First-principles data

Within RPBE, CuZr2Ge4 (#63) (remark: +0.68 eV on another face) is found to have an adsorption energy of H less that of OH by RPBE of 0.33 eV.